Formula & Method & Remark & W$_{ad}$ (unrelaxed) [J m⁻²] & Interfacial spacing [Å] & Work function Φ of the contact [eV] & Change in vacuum level upon adsorption of the 2D material [eV] \\
\hline
ZrN (100)/1L-antimonene junction & r2SCAN+rVV10 & the sheet didn't stay whole & 1.38 & 3.05 & 2.23 & 1.62 \\
TiS$_2$/1L-ZrS$_3$ junction & r2SCAN+rVV10 & - & 0.274 & 3.26 & 5.97 & -0.212 \\
Td-MoTe$_2$/1L-GaTe junction & r2SCAN+rVV10 & - & 0.225 & 3.64 & 4.82 & -0.0626 \\
V (110)/1L-PtSe$_2$ junction & r2SCAN+rVV10 & the sheet didn't stay whole & 4.03 & 1.99 & 4.95 & 0.344 \\
Mg (0001)/1L-SnSe junction & r2SCAN+rVV10 & - & 0.651 & 2.83 & 3.89 & 0.107 \\
HfN (100)/1L-GaSe junction & r2SCAN+rVV10 & the sheet didn't stay whole & 1.90 & 2.79 & 2.29 & 2.01 \\
Pt (111)/1L-BiOBr junction & r2SCAN+rVV10 & - & 0.490 & 2.94 & 5.83 & -0.850 \\
RuO$_2$ (110)/1L-MoS$_2$ junction & r2SCAN+rVV10 & - & 0.440 & 2.34 & 5.51 & -0.124 \\
Ru (0001)/1L-Sb$_2$Te$_3$ junction & r2SCAN+rVV10 & the sheet didn't stay whole & 2.10 & 2.30 & 4.97 & -0.578 \\
monolayer MoSi2N4 on HfTe2 & r2SCAN+rVV10 & - & 0.271 & 3.53 & 4.85 & -0.135 \\
monolayer WSe2 on 1T-TaS2 & r2SCAN+rVV10 & - & 0.353 & 3.20 & 5.20 & -0.193 \\
IrO$_2$ (110)/1L-MoTe$_2$ junction & r2SCAN+rVV10 & - & 0.557 & 2.39 & 5.98 & -0.930 \\
monolayer WSi2N4 on Au(111) & r2SCAN+rVV10 & - & 0.490 & 3.18 & 5.31 & -1.01 \\
VSe$_2$/1L-MoTe$_2$ junction & r2SCAN+rVV10 & - & 0.312 & 3.57 & 5.19 & -0.300 \\
Nb$_2$CS$_2$/1L-PbI$_2$ junction & r2SCAN+rVV10 & - & 0.209 & 3.52 & 5.89 & -0.166 \\
Tl (0001)/1L-MoSSe (S side down) junction & r2SCAN+rVV10 & - & 0.515 & 3.04 & 3.58 & 0.310 \\
monolayer MoSSe (Se side down) on Pd(111) & r2SCAN+rVV10 & - & 1.29 & 2.40 & 5.28 & 0.186 \\
Nb$_2$CS$_2$/1L-antimonene junction & r2SCAN+rVV10 & - & 0.302 & 3.26 & 5.95 & -0.903 \\
IrO$_2$ (110)/1L-Bi$_2$Te$_3$ junction & r2SCAN+rVV10 & the sheet didn't stay whole & 1.38 & 1.74 & 6.01 & -1.14 \\
monolayer WSe2 on TaC(100) & r2SCAN+rVV10 & - & 0.574 & 3.16 & 3.63 & 0.205 \\
MoSi$_2$ (110)/1L-ZrSe$_3$ junction & r2SCAN+rVV10 & the sheet didn't stay whole & 1.49 & 2.66 & 4.19 & 0.792 \\
monolayer α-In2Se3 (tetrahedral In down) on Mo(110) & r2SCAN+rVV10 & the sheet didn't stay whole & 5.14 & 1.94 & 4.68 & 0.930 \\
graphite/1L-PtTe$_2$ junction & r2SCAN+rVV10 & - & 0.297 & 3.63 & 4.12 & 0.341 \\
Ta (111)/1L-ZrSe$_3$ junction & r2SCAN+rVV10 & the sheet didn't stay whole & 5.79 & 1.38 & 3.84 & 1.49 \\